Calculated properties

optB88-vdW//rev-vdW-DF2 run on NH2 on Rh(111) with 1.3 hfac nm⁻² preadsorbed, 1.57 nm² cell, hfac: hexafluoroacetylacetonate (remark: the same calculation in rev-vdW-DF2 missed its lab check on clean surfaces) finished: formation energy with NH3(g) and H2(g) as reference states = -0.72 eV
RPBE//rev-vdW-DF2 run on COOH on Ir(111) with 1.9 hfac nm⁻² preadsorbed, 1.61 nm² cell, hfac: hexafluoroacetylacetonate (remark: the same calculation in rev-vdW-DF2 missed its lab check on clean surfaces) finished: formation energy w.r.t. H2O(g) + CH4(g) + H2(g) = 2.61 eV